Computed values

1. glassy Te84Sb16: r²SCAN+rVV10 (remark: a learned potential made the glass; its conductivities tend to be high) Cahill-Pohl minimum thermal conductivity at 300 K 0.23 W/(m K), Cahill-Pohl minimum thermal conductivity at high temperature 0.24 W/(m K), longitudinal speed of sound 2.24 km/s, transverse speed of sound 1.19 km/s
2. amorphous As13Te63Se24: r²SCAN+rVV10 (remark: a learned potential made the glass; its conductivities tend to be high) Cahill-Pohl minimum thermal conductivity at 300 K 0.23 W/(m K), Cahill-Pohl minimum thermal conductivity at high temperature 0.24 W/(m K), longitudinal speed of sound 2.14 km/s, transverse speed of sound 1.16 km/s
3. glassy SnO2-In2O3-SiO2-WO3 (molar ratio 69.9:9.3:10.9:9.8): r²SCAN+rVV10 (remark: a learned potential made the glass) Cahill-Pohl minimum thermal conductivity at 300 K 0.92 W/(m K), Cahill-Pohl minimum thermal conductivity at high temperature 1.0 W/(m K), longitudinal speed of sound 4.95 km/s, transverse speed of sound 2.57 km/s
4. amorphous La45Te55 oxide: r²SCAN+rVV10 (remark: a learned potential made the glass) Cahill-Pohl minimum thermal conductivity at 300 K 0.57 W/(m K), Cahill-Pohl minimum thermal conductivity at high temperature 0.59 W/(m K), longitudinal speed of sound 3.37 km/s, transverse speed of sound 1.84 km/s